formula & case & functional & remark & result \\
\hline
freestanding (110)-oriented monoclinic ZrO$_{2}$ (P21/c) thin film with a thickness of 5 cation layers & bare & r2SCAN+rVV10 & not checked against measurements; the k-mesh can miss a band edge & IP (surface with the higher vacuum level) 5.65 eV; surface ionization potential on the side where the vacuum level lies lower 5.62 eV; electron affinity E$_{ea}$ of the termination with the higher vacuum energy 1.85 eV; electron affinity relative to the lower of the film's two vacuum levels 1.82 eV; computed band gap E$_{g}$ (counting any surface states) 3.8 eV \\
freestanding (110)-oriented monoclinic HfO$_{2}$ (P21/c) thin film with a thickness of 8 cation layers & 2×1 cell, bare & one-shot HSE06 on r2SCAN+rVV10 orbitals and geometries & this method missed its lab check; the k-mesh can miss a band edge & E$_{vac}$ − E$_{VBM}$(bulk) averaged over both surfaces 6.93 eV \\
freestanding (111)-oriented monoclinic Hf$_{0.5}$Zr$_{0.5}$O$_{2}$ (P21/c) thin film with a thickness of 3 cation layers & Hf and Zr in alternate planes, in-plane lattice relaxed, with areas as cut, bare & r2SCAN+rVV10 & the same calculation in HSE06 missed its lab check; the k-mesh can miss a band edge & E$_{vac}$ − E$_{VBM}$(bulk) averaged over both surfaces 7.29 eV \\